First-principles data

With r²SCAN, we obtain for vanadium incorporated on the Cr sublattice in tetragonal LaCr2P2 [No. 139] (1/10 substitution) (remark: doubtful) a D(E) averaged from about 0.4 eV below to about 0.4 eV above EF of 0.747 states/eV per atom, an electron spin polarization in an energy window around EF of 16.10 %, a total spin moment ms of the cell of 14.25 μ_B and a max. atomic spin moment ms of 2.001 μ_B.

With HSE, we obtain for Sn incorporated on the Pt sublattice in cubic Pt3Bi2Se2 [No. 199] (1/12 substitution) a D(E) averaged from about 0.4 eV below to about 0.4 eV above EF of 0.243 states/eV per atom.

With HSE03, we obtain for monoclinic Hf2Zr2Al2C5 [No. 8] a D(E) averaged from about 0.4 eV below to about 0.4 eV above EF of 0.279 states/eV per atom.

Calculations on Li incorporated on the Au sublattice (site 2 of 3) in orthorhombic Pd2Au5Zn [No. 55] (5% Li-doped) with GGA-PBEsol yield a D(E) averaged from about 0.4 eV below to about 0.4 eV above EF of 0.280 states/eV per atom.